{"compound": "dihafnium sulfide", "space_group": "P63/mmc, no. 194", "system": "ε_biax = +1.5% in the (0001) plane", "method": "HSE06 hybrid DFT", "remark": "without LO-TO splitting", "top zone-centre optical mode [cm-1]": 320}
{"compound": "In4CuPd", "space_group": "P4/mmm, no. 123", "method": "N12", "average volume per atom [A^3/atom]": 21}
{"compound": "ZnGeIn4O8", "space_group": "R3m, no. 160", "method": "GGA-PBEsol", "incompressibility [GPa]": 136}
{"compound": "indium monosulfide", "space_group": "Pnnm, no. 58", "system": "ε_biax = -1% in the (100) plane", "method": "GGA-PBEsol", "static dielectric constant κ": 17}
{"compound": "Cu2B2SSe3", "space_group": "C2, no. 5", "method": "r2SCAN meta-GGA", "orientationally averaged effective hole mass (harmonic average) [mₑ]": 0.389}
{"compound": "LaAu4", "space_group": "I4/mmm", "method": "r2SCAN+D4+SOC", "remark": "doubtful: it includes the strain energy of another functional's geometry", "heat of formation [eV per atom]": -0.6}
{"compound": "CdRbSbBr3Cl3", "space_group": "P1, no. 1", "system": "[100] axis strained uniaxially by +1.6%", "method": "HSE06 hybrid DFT", "calculated band-gap energy [eV]": 4.0}
{"compound": "AlSc2C MAX phase", "method": "DFT-LDA", "average volume per atom [A^3/atom]": 17}